CH₃CH₂I(a) → C₂H₅(a) + I(a) on Ru(0001) precovered with 2.9 trimethylenemethane/nm² (1.02 nm² cell, tmm: trimethylenemethane) was studied in rev-vdW-DF2 (remark: not checked against measurements), where its ΔE_rxn (species adsorbed separately) equals -1.40 eV.

CH₃CH₂I* → C₂H₅* + I* on Rh(111) already carrying 9.9 × 10¹⁴ CO/cm² (1.01 nm² surface supercell) was studied in rev-vdW-DF2 (remark: not checked against measurements), where its ΔE_rxn (species adsorbed separately) equals -0.09 eV.

Within rev-vdW-DF2//r2SCAN+rVV10, the reaction BCl* → B* + Cl* (decomposition of an adsorbed fragment; the group's Cl moves to a surface Ge atom that is bonded to its site) bridging neighbouring atoms of two dimers in one row (Ge and Ge) on otherwise bare Ge(001)-(2×1) (surface cell area 2.56 nm²) (remark: not checked against measurements; the reference surface relaxed to a lower form; the surface rearranged as it relaxed) is found to have an E_rxn of 0.61 eV.

Within optB88-vdW//rev-vdW-DF2, the reaction CNH2* → NH2* + C* on Si/Ti-terminated Ti5Si3(0001) (remark: not checked against measurements; the program warned about an electronic state; an adsorbed atom has sunk below the surface) is found to have a ΔE_rxn (species adsorbed separately) of -3.23 eV.

The reaction O-H* + O-WF5* → (O)2WF4* + HF (later ligand exchange; following O-H* + WF6 → O-WF5* + HF; the grafted W is bonded to one O of the surface) on α-cristobalite SiO₂(101) terminated by 4.9 non-geminal single silanol groups per nm² (surface cell area 1.63 nm²) was studied in ωB97M-V//r2SCAN+rVV10 (remark: not checked against measurements), where its reaction energy including product desorption equals 0.72 eV, its best-site reaction energy, products separated equals 0.53 eV, its reaction energy, final state = products on the surface before desorption equals 0.87 eV and its desorption energy of the gaseous product equals -0.15 eV.

the splitting of Al(C₂H₅)F* into AlF* and C₂H₅* on the NiAl(100) surface with aluminum as the outermost layer was studied in RPBE//rev-vdW-DF2 (remark: this method puts whole depositions too far uphill), where its ΔE_rxn (species adsorbed separately) equals -0.39 eV.

The reaction Sb(CH3)3(g) → Sb(CH3)2* + CH3* (dissociative adsorption) at two atoms of one trimer (bare As and bare As) on (111)B-oriented GaAs with a clean 2×2 surface (surface cell area 1.66 nm²) was studied in HSE06-D3(BJ)//r2SCAN+rVV10 (remark: not checked against measurements; other bonds change too), where its overall reaction energy, from the separated reactants to the product equals 0.13 eV.

Within rev-vdW-DF2, the reaction Ru(acac)(CO)* → Ru(CO)* + acac* on Al/Ru-terminated RuAl(110) (acac: acetylacetonate) (remark: this method puts whole depositions too far uphill) is found to have a ΔE_rxn (species adsorbed separately) of 0.42 eV.

The reaction O-H* + O-GaMe2* → (O)2GaMe* + CH4 (later ligand exchange; following O-H* + GaMe3 → O-GaMe2* + CH4; the grafted Ga is bonded to two O of the surface) on OH-terminated amorphous InGaZnO₄ (6.9 OH/nm²) (surface cell area 1.16 nm²) was studied in ωB97M-V//r2SCAN+rVV10 (remark: not checked against measurements; one patch of a glass that a learned potential made), where its best-site reaction energy, products separated equals 0.01 eV.

Within r2SCAN+rVV10, the reaction O-H* + TiI4 → O-TiI3* + HI (first ligand exchange) on hydroxylated anatase TiO₂(001) with 4.7×10¹⁴ cm⁻² terminal OH groups (surface cell area 1.28 nm²) (remark: not checked against measurements) is found to have a ΔE_rxn from the separated reactants to the separated products of -0.21 eV, an energy change from the separated reactants to the separated products, at the energetically preferred site found of -0.57 eV, a reaction energy from separated reactants to adsorbed products, before desorption of -0.67 eV and a desorption energy of the gaseous product of 0.46 eV.

Within rev-vdW-DF2, H elimination from adsorbed cyclo[CCCHCHCHCH] to cyclo[CCCCHCHCH]* and H* on the C54-TiSi₂(131) surface terminated by both Si and Ti (axes a < b < c) (remark: not checked against measurements) is found to have a ΔE_rxn (species adsorbed separately) of 0.73 eV.

Within rev-vdW-DF2, dissociation of adsorbed SiH₂I₂ into SiH₂I* and I* on the Co/Si-terminated (100) surface of CoSi at an EtCp precoverage of 1.9 nm⁻² (1.56 nm² surface supercell) (remark: not checked against measurements; it may split as it lands) is found to have a ΔE_rxn (species adsorbed separately) of -0.80 eV.

The etch step H(g) → H (on the site's own Ge), with the surface's Ge-Si and Ge-Cl parted, and Si-Cl formed (the first reaction of H• near the Ge-Si back bond of (*Si)GeCl3; once the site has reacted with 2 Cl2) on Si₀.₅Ge₀.₅(100)(2×1) with one Cl per dimer atom (initial bond lengths at one Ge site: Ge–Cl 2.17, 2.17, 2.17 Å, Ge–Si 2.52 Å, cell area 1.22 nm²) was studied in HSE06-D3(BJ)//r2SCAN+rVV10 (remark: not checked against measurements; includes the strain of a crowded layer; one random arrangement of the alloy; the path was followed in a higher electronic state), where its reaction energy ΔE_r from the isolated reactants to the product equals -1.60 eV.

the reaction Al(CH3)2(Cp)* → Al(CH3)(Cp)* + CH3* on Al-terminated D023-ZrAl3(110) was studied in RPBE//rev-vdW-DF2 (remark: this method puts whole depositions too far uphill), where its ΔE_rxn (species adsorbed separately) equals -0.28 eV.

Within optB88-vdW//rev-vdW-DF2, the reaction Al(N(CH3)2)(hfac)* → Al(hfac)* + N(CH3)2* on Al/Cu-terminated η2-CuAl(001) (axes b < c < a) (hfac: hexafluoroacetylacetonate) (remark: this method puts whole depositions too far uphill) is found to have a ΔE_rxn (species adsorbed separately) of 0.62 eV.

the cleavage of CH₂CCHNCH₂* into CH₂CCHNCH* and H* on the Al/Cu-terminated (101) surface of θ-phase CuAl₂ was studied in r2SCAN+rVV10//rev-vdW-DF2 (remark: not checked against measurements), where its ΔE_rxn (species adsorbed separately) equals 0.21 eV.

CH₂C(O)CHC(CH₂)O* + O* → CH₂C(O)CHC(CH)O* + OH* on Ir(100) was studied in r2SCAN+rVV10//rev-vdW-DF2 (remark: not checked against measurements), where its ΔE_rxn (species adsorbed separately) equals -0.12 eV.

Within r2SCAN+rVV10//rev-vdW-DF2, MoO₂I(ads) → MoOI(ads) + O(ads) on Mo(110) at an O precoverage of 6.2 nm⁻² (1.12 nm² surface supercell) (remark: this method puts whole depositions too far uphill; the layer rearranges into a higher form than its reference, and a lower one may exist) is found to have a ΔE_rxn (species adsorbed separately) of -0.65 eV.

Within rev-vdW-DF2//r2SCAN+rVV10, the reaction O-H* + Zr(OMe)4 → O-Zr(OMe)3* + MeOH (first ligand exchange) on hydroxylated monoclinic ZrO2(-111), with 4.5 bridging OH per nm² (1.33 nm² cell) (remark: not checked against measurements) is found to have a ΔE_rxn (separated reactants → separated products) of -2.47 eV, a reaction energy from isolated reactants to adsorbed products (before desorption) of -3.04 eV and a desorption energy of the gas-phase product of 0.57 eV.

The reaction Si-H + HBr → Si-Br + H2 of one molecule with one Si-H bond in non-crystalline SiC hydrogenated to 42 at.% H (cell formula Si₄₀C₄₄H₆₀) (minimum from a search over such bonds) was studied in rev-vdW-DF2 on r2SCAN+rVV10 geometries (remark: the same calculation in r2SCAN+rVV10 missed its lab check on reaction energies; the glass is a bond-switching model), where its E_products − E_reactants (free molecule and empty glass as reactants, byproduct removed to the gas phase) equals -1.07 eV.

Within RPBE//rev-vdW-DF2, the reaction H2O* + O* → 2 OH* on Al/Co-terminated CoAl(110) precovered with 6.6 AlCl per nm² (0.91 nm² surface supercell) (remark: not checked against measurements; an adsorbed state may be short-lived) is found to have a ΔE_rxn (species adsorbed separately) of -0.16 eV.

the dissociation of adsorbed SiH₃Cl into adsorbed SiH₂Cl and adsorbed H on the Si-terminated (011) surface of IrSi (b < a < c setting) precovered with 7.6 Si per nm² (1.57 nm² surface supercell) was studied in optB88-vdW//rev-vdW-DF2 (remark: not checked against measurements), where its ΔE_rxn (species adsorbed separately) equals -0.94 eV.

Within optB88-vdW//rev-vdW-DF2, *Hf(NH3)F3 → *Hf(NH2)F3 + *H on the Hf/N-terminated HfN(100) facet (remark: this method puts whole depositions too far uphill) is found to have a ΔE_rxn (species adsorbed separately) of -1.62 eV.

Within rev-vdW-DF2, SiH₃Cl(ads) → SiH₃(ads) + Cl(ads) on Si-terminated CoSi₂(111), iPr-dad-precovered at 0.7 nm⁻² (1.49 nm² cell, iPr-dad: 1,4-diisopropyl-1,4-diazabutadiene) (remark: not checked against measurements) is found to have a ΔE_rxn (species adsorbed separately) of -0.84 eV.